First-principles data

LDA predicts that tetragonal Cu3Co3Ni4 (P4mm) (remark: doubtful: it includes the strain energy of another functional's geometry) has a formation energy from the elements of 0.1 eV atom⁻¹.

r2SCAN predicts that trigonal V3Co2NiSi3 (P3m1) (uniaxially strained by +1.6% along [1-100]) has a V/N of 13 Å3/atom.